First-principles data

At the r²SCAN+rVV10 level, the reaction Si-H* + SiH(NMe2)3 → Si-SiH(NMe2)2* + HNMe2 (ligand exchange on a hydrogen-ended surface) on Si0.5Ge0.5(100)-(2×1) slab whose dimer atoms each carry one H (1.22 nm² supercell) (remark: one random arrangement of the alloy) shows a ZPE contribution to the surface reaction barrier E_a, referenced to the adsorbed reactant of 0.13 eV, a difference in zero-point energy between the transition state and the separated reactants of 0.14 eV, a change in the pre-reaction adsorption energy on including ZPE of 0.01 eV and a change in the reaction energy on including ZPE, for separated reactants going to separated products of 0.06 eV.
At the r²SCAN+rVV10 level, the reaction N-SiH(NMe2)2* + NH3 → N-SiH(NH2)(NMe2)* + HNMe2 (co-reactant's ligand exchange; following N-H* + SiH(NMe2)3 → N-SiH(NMe2)2* + HNMe2; the grafted Si is bonded to one NH of the surface) on (0001) surface of β-Si3N4 covered by 6.0 NH2 and 6.0 NH per nm² (1.50 nm² supercell) shows a ZPE contribution to the surface reaction barrier E_a, referenced to the adsorbed reactant of -0.06 eV, a difference in zero-point energy between the transition state and the separated reactants of 0.01 eV, a change in the pre-reaction adsorption energy on including ZPE of 0.07 eV and a change in the reaction energy on including ZPE, for separated reactants going to separated products of 0.06 eV.
At the r²SCAN+rVV10 level, the reaction H(g) + Cl* → HCl(g) (abstraction by a radical) at a surface Si atom on otherwise H-saturated 4H-SiC(11-20) (neighbouring C site occupied by H, cell area 1.07 nm²) shows a ZPE contribution to the surface reaction barrier E_a, referenced to the adsorbed reactant of 0.03 eV, a difference in zero-point energy between the transition state and the separated reactants of 0.05 eV, a change in the pre-reaction adsorption energy on including ZPE of 0.02 eV and a change in the reaction energy on including ZPE, for separated reactants going to separated products of 0.13 eV.
According to r²SCAN+rVV10, the etch step (*O)2Si(OH)2 + HCl(g) → (*O)2SiCl(OH) + H2O(g) (HCl replacing OH) on amorphous SiO2 with 4.1 OH per nm² (at a site where one Si atom starts bonded to O at 1.60, O at 1.63, O at 1.64, O at 1.64 Å, 1.45 nm² cell) (remark: one patch of a glass that a learned potential made; one site of one small amorphous model; the surface is metastable, as it has a lower form) has a zero-point energy contribution to the activation energy from the adsorbed state of 0.09 eV, a ΔZPE‡ (separated reactants → TS) of 0.14 eV, a ZPE contribution to the adsorption energy of the unreacted adsorbed state of 0.05 eV and a zero-point correction to ΔE_r, non-interacting reactants to non-interacting products of 0.03 eV.
At the r²SCAN+rVV10 level, the etch step *Ru + *Br → RuBr(g) (the Ru is an adatom, and takes Br from the terrace) on Ru(0001) with 1.0 Br per nm² on its terrace (1.01 nm² cell) (remark: a structure isn't fully relaxed) shows a zero-point vibrational energy correction to the activation barrier of -0.01 eV.
According to r²SCAN+rVV10, the reaction GeH4(g) → GeH3* + H* (dissociative adsorption) at the two atoms of one dimer (bare Si and bare Si) on otherwise Br-passivated Si(001)-2×1 surface (2.36 nm² supercell) has a ZPE contribution to the surface reaction barrier E_a, referenced to the adsorbed reactant of -0.03 eV, a difference in zero-point energy between the transition state and the separated reactants of 0.01 eV, a change in the pre-reaction adsorption energy on including ZPE of 0.04 eV and a zero-point energy correction to the reaction energy from the separated reactants to the product of 0.07 eV.
At the r²SCAN+rVV10 level, the reaction H* + H* → H2(g) (recombinative desorption) at the two atoms of one dimer (Si-H and Si-H) on otherwise clean Si(001)-2×1, with one Sb atom in the nearest like top site that isn't bonded to the site (2.36 nm² cell) shows a ZPVE correction to the activation barrier of -0.10 eV and a change in the reaction energy on including ZPE, with the products fully separated of -0.16 eV.
According to r²SCAN+rVV10, the etch step *WBr + *Br → WBr2(g) (the W is an adatom, and takes Br from the terrace) on W(110) with a terrace Br coverage of 0.9 nm⁻² (1.13 nm² supercell) (remark: the initial surface has a lower form) has a zero-point vibrational energy correction to the activation barrier of -0.01 eV.